First-principles data

| crystal | system | functional | remark | result |
|---|---|---|---|---|
| SiCl4* → SiCl3* + Cl* step on a CoSi(100) slab with Co/Si termination and 2.6 acac per nm² already adsorbed | 1.56 nm² cell, acac: acetylacetonate | rev-vdW-DF2 | this method missed its lab check on clean surfaces' barriers; it binds differently on the clean surface; the clean surface's cell may differ in width | energy of the transition state less that on the clean surface, both relative to the gas 1.19 eV |
| bare Ge(100), with buckled dimers (p(2×2)) | C atom (in C5H5; bonded to H and 2 C, and to Ge of the surface) of the adsorbed product of the step MgCp2 → Mg(C5H5)* + C5H5*, coverage 0.78 per nm² | r²SCAN on r²SCAN+rVV10 geometries | the product may have lower forms | Bader charge of C (ground state) -0.24 e; Bader charge of C (with the core hole, counting its charge) -1.25 e; adsorbate's gain of Bader electrons with the core hole (which overstates the charge transfer) 0.46 |
| Pt(CH2CHCH2)2 + AlH3 → PtH(CH2CHCH2) + AlH2(CH2CHCH2) (gas-phase ligand exchange) | - | r²SCAN-D4//ωB97X-D3(BJ) | not checked against measurements | reaction enthalpy at 298 K 74.7 kJ/mol |
| GaAs | Mg on the Ga site next to Te on the As site (MgGa–TeAs), charge 0, atom: As with 3 Ga at 2.42 to 2.43 Å and 1 Mg at 2.51 Å, 2.5 Å from the defect | HSE06 ΔSCF on r²SCAN geometries | such values missed their lab check; one k-point can split like atoms by about 0.3 eV | core-level As 3d binding-energy shift (relative to the perfect crystal) -0.44 eV |